Calculated properties

compound & symmetry & method & remark & bulk modulus K [GPa] & experiment \\
\hline
AgHg$_2$TlTe$_4$ & I-42m & PBEsol & - & 41 & - \\
Cu$_2$Au$_7$ & P-31m & PBEsol & - & 172 & - \\
ullmannite-type IrBiS & - & PBEsol & - & 146 & - \\
SrPt$_2$Cd$_3$ & P6/mmm & PBEsol & - & 90 & - \\
MgInZr$_8$Ag$_2$ & I4/mmm & PBEsol & doubtful: it relaxed to a cell whose proportions differ from the given one's by over 8% & 89 & - \\
Al$_5$N$_2$AsSb$_2$ & Cm & PET-MAD-S 1.6 (machine-learned potential) & - & 89 & - \\
rocksalt indium(II) telluride & - & PET-OMAD-S (machine-learned potential) & - & 45 & bulk modulus = 69.7 GPa (6-coordinate) \\
Zr$_2$Co$_2$FeNi & C2/m & PBEsol & - & 186 & - \\
Pb$_7$SnSe$_8$ & P4/mmm & PET-OMat-S (machine-learned potential) & - & 43 & - \\
Sc$_3$Sb$_2$Se & Immm & HSE06 & - & 76 & - \\
Co$_4$Al$_4$Si$_3$Ge & I4mm & PBEsol & - & 154 & - \\
RbVSe$_2$ & I-4m2 & r2SCAN & - & 33 & - \\
BaTiV2O8 & P-3m1 & PBEsol & - & 76 & - \\
Sr6Pb2SO & Fm-3m & MACE-MPA-0+D3(BJ) (machine-learned potential) & - & 34 & - \\
LaTaAs2 & R-3m & PBEsol & - & 113 & - \\
TiSnS$_2$Te$_2$ & P3m1 & rVV10 & - & 34 & - \\
BaAuSnGe$_2$ & I4mm & HSE06 & - & 62 & - \\
VFe4Pd & F-43m & MACE-MPA-0 (machine-learned potential) & - & 174 & - \\
FeSc3N & Pm-3m & PET-OMat-S (machine-learned potential) & - & 94 & - \\
Pb$_3$HgSeTe$_3$ & Amm2 & LDA & - & 33 & - \\
SrCaIr$_4$Ge$_4$ & Cmmm & PBEsol & - & 123 & - \\
Mo$_4$Pt$_3$Ir & Cmm2 & PET-OMat-S (machine-learned potential) & - & 269 & - \\
CoNiGe$_4$ & R-3m & PBEsol & - & 131 & - \\
RhPtSi & F-43m & LDA & - & 251 & - \\